Simulation summary

According to DFT-LDA, TaMoIr2Co4 [Amm2] has an electronic DOS in a window of about ±0.4 eV centered on the Fermi energy of 0.901 states/eV per atom and a largest local spin magnetic moment μ_spin of 0.003 μ_B. At the GAM level, a (110)-oriented intermetallic AgCu2Al surface [P4mm, #99] (8.7 Å film) shows a work function Φ of 4.5 eV.